According to HSE06-D3(BJ)//r2SCAN+rVV10, the reaction Zr(HCOO)* + 3 F* → Zr vacancy + ZrF3(HCOO)(g) at a top Zr atom (originally bonded to 6 F) on β-ZrF4 (-111) facet (1.80 nm² cell) (remark: not checked against measurements) has an energy change on desorption of the etch product of 2.52 eV.
According to RPBE//r2SCAN+rVV10, the reaction Ga(hfac)2* + F* → Ga vacancy + GaF(hfac)2(g) at a top Ga atom (originally bonded to 5 F) on fivefold site of GaF3(01-12) (2.01 nm² cell) (remark: not checked against measurements; a state may be metastable) has an energy change on desorption of the etch product of -1.02 eV.
According to RPBE//r2SCAN+rVV10, the reaction Hf(THF)* + 4 Cl* → Hf vacancy + HfCl4(THF)(g) at a top Hf atom (originally bonded to 4 O and 3 Cl) on chlorinated monoclinic HfO2(-111) surface at a Cl coverage of 9.2 nm⁻² (1.31 nm² cell) (remark: not checked against measurements; includes the strain of a crowded layer; may include a rearrangement of the surface) has an energy change on desorption of the etch product of -0.04 eV.
At the r2SCAN+rVV10 level, the reaction Hf(C2H5)* + 3 F* → Hf vacancy + HfF3(C2H5)(g) at a top Hf atom (originally bonded to 6 F) on (100) surface of HfF4 (1.52 nm² cell) (remark: not checked against measurements) shows an energy change on desorption of the etch product of 3.82 eV.
At the r2SCAN+rVV10 level, the reaction Al(hfac)3* → Al vacancy + Al(hfac)3(g) at a top Al atom (originally bonded to 3 O and 3 F) on fluorinated (0001)-oriented alpha-phase Al2O3, fluorine areal density 15.3×10¹⁴ cm⁻² (1.37 nm² cell) (remark: not checked against measurements) shows an energy change on desorption of the etch product of 1.23 eV.
According to HSE06-D3(BJ)//r2SCAN+rVV10, the reaction Mg(HCOO)2* → Mg vacancy + Mg(HCOO)2(g) at a top Mg atom (originally bonded to 5 Cl) on (10-14) surface of MgCl2 (1.56 nm² cell) (remark: not checked against measurements) has an energy change on desorption of the etch product of 3.25 eV.
At the RPBE//r2SCAN+rVV10 level, the reaction Ga(NH3)* + 3 F* → Ga vacancy + GaF3(NH3)(g) at a top Ga atom (originally bonded to 3 F and 2 O) on β-Ga2O3(010) slab with a fluorinated surface holding 11.6 F per nm² (1.37 nm² cell) (remark: not checked against measurements; the surface is metastable, as it has a lower form) shows an energy change on desorption of the etch product of 2.37 eV.
At the ωB97M-V//r2SCAN+rVV10 level, the reaction NiBr* + Cl* → Ni vacancy + NiClBr(g) at a top Ni atom (originally bonded to 5 Cl) on (10-14) surface of NiCl2 (1.44 nm² cell) (remark: not checked against measurements) shows an energy change on desorption of the etch product of 3.46 eV.
According to rev-vdW-DF2//r2SCAN+rVV10, the reaction AlBr2* + F* → Al vacancy + AlFBr2(g) at a top Al atom (originally bonded to 5 F) on α-AlF3(01-12) at its fivefold site (1.92 nm² cell) (remark: not checked against measurements; a state may be metastable) has an energy change on desorption of the etch product of 3.62 eV.
According to HSE06-D3(BJ)//r2SCAN+rVV10, the reaction Cu(acnac)* + H* (on O) → Cu vacancy holding 1 H + Cu(acnac)(g) (acnac = 4-iminopent-2-en-2-olate) at a top Cu atom (originally bonded to 1 O) on bare Cu2O(111) (1.24 nm² cell) (remark: not checked against measurements; its electronic state is in doubt) has an energy change on desorption of the etch product of 3.21 eV.
At the r2SCAN+rVV10 level, the reaction Sc* + 3 F* → Sc vacancy + ScF3(g) at a top Sc atom (originally bonded to 6 F) on ScF3(100) (6-fold coordinated site) (1.62 nm² cell) (remark: not checked against measurements; includes a rearrangement of the surface; the vacancy's form may be peculiar to r2SCAN+rVV10) shows an energy change on desorption of the etch product of 4.58 eV.
At the ωB97M-V//r2SCAN+rVV10 level, the reaction In(OiPr)3* + 3 H* (on O) → In vacancy holding 3 H + In(OiPr)3(g) at a top In atom (originally bonded to 5 O) on clean In2O3(111) surface of the bixbyite phase (1.78 nm² cell) (remark: not checked against measurements; a state may be metastable) shows an energy change on desorption of the etch product of 4.71 eV.
According to RPBE//r2SCAN+rVV10, the reaction Al(CO)2* + 3 F* → Al vacancy + AlF3(CO)2(g) at a top Al atom (originally bonded to 4 F and 2 O) on non-crystalline AlOF (in a rebuilt form of the surface, 1.39 nm² cell) (remark: not checked against measurements; a state may be metastable; one site of one small amorphous model) has an energy change on desorption of the etch product of -0.21 eV.
According to rev-vdW-DF2//r2SCAN+rVV10, the reaction Zn(py)2* + 2 F* → Zn vacancy + ZnF2(py)2(g) (py = pyridine) at a top Zn atom (originally bonded to 5 F) on ZnF2(110) (1.65 nm² cell) (remark: not checked against measurements; a state may be metastable) has an energy change on desorption of the etch product of 3.36 eV.
At the RPBE//r2SCAN+rVV10 level, the reaction Hf(hfac)2* + 2 F* → Hf vacancy + HfF2(hfac)2(g) at a top Hf atom (originally bonded to 6 F) on (100) surface of HfF4 (1.52 nm² cell) (remark: not checked against measurements; a state may be metastable; crowded by its periodic images) shows an energy change on desorption of the etch product of -0.87 eV.
At the rev-vdW-DF2//r2SCAN+rVV10 level, the reaction Hf(HCOO)2* + 2 F* → Hf vacancy + HfF2(HCOO)2(g) at a top Hf atom (originally bonded to already come out onto the surface, 6.3 Å from its site, and has 6 F) on surface-fluorinated monoclinic HfO2(-111) (F coverage: 18.3 atoms/nm²) (in a rebuilt form of the surface, 1.31 nm² cell) (remark: not checked against measurements; the surface has many rebuilt forms, and lower ones may exist; the surface is metastable, as it has a lower form) shows an energy change on desorption of the etch product of 3.11 eV.